Calculated properties

## Ir3Rh3Pt2Al8 (Fmm2), Fmm2 order with 43% unlike pairs
LDA+SOC results
remark: doubtful: it includes the strain energy of another functional's geometry
total energy with respect to the Fmm2 configuration with 57% unlike-atom pairs: -1.619 meV/atom